According to r²SCAN, a Zn atom (bonded to 4 O; 3.59 Å from the defect) at an O vacancy (charge +2; the missing O was bonded to 1 In, 1 Ga and 1 Zn; nearest metals Zn at 2.2 Å, Ga at 3.0 Å, Zn at 3.4 Å, In at 3.4 Å and Zn at 3.4 Å) in low-density amorphous structure of InGaZnO$_{4}$ at 5.24 grams per cubic centimetre (remark: such values missed their lab check; a learned potential made the glass; the structure isn't a minimum in HSE06; includes a lasting rearrangement of the glass; the sign means little, as η is near 1) has a ⁶⁷Zn C_Q of -15.0 MHz and a quadrupolar asymmetry parameter η$_{Q}$ of 0.90.